Computed values

Crystal, Symmetry, Case, Functional, Remark, Electron affinity [eV]
Rb2PdI6, "I4/m, tetragonal", "(101) surface, d_slab = 19.0 Å", mTASK, -, 4.81
Sr2Ag2PBi, "P3m1, trigonal", "(11-20) surface, d_slab = 9.3 Å", HSE06, -, 2.93
YMoN3, P21/m, "(110) surface, 11.9 Å film", PBEsol, -, 4.18
gray tin (Sn), -, "(311) surface, H-passivated thin film, t = 9.9 Å", PBEsol, -, 4.10
Sr2Zn3O5, -, "(010) film, about 8 Å thick (on the ordered crystal's own axes)", PBEsol, -, 2.94
AcFBrI, -, "neutral I-on-Br antisite (IBr) in a sheet, cell size N_atoms = 36", HSE06, doubtful, 2.70
MgV2O6, C2/c, "(001) surface, 10.8 Å film", r²SCAN+rVV10, -, 5.49
CdZn2S2Te, "P3m1, trigonal", "(11-20) surface, d_slab = 6.1 Å", PBEsol, -, 3.83
Ta2NbO6, "P4_2/mnm, tetragonal", "(101) surface, d_slab = 8.6 Å", SCAN+rVV10, -, 4.72
Cs3H2F, Immm, "(001) surface, 19.6 Å film", HSE06, -, 0.64
MgAu2F8, "C2/m, monoclinic", "2D sheet, number of layers: 1", HISS+SOC, -, 4.90
HgGe2S2, "R-3m, rhombohedral", "(11-20) surface, d_slab = 3.6 Å", r2SCAN, -, 4.72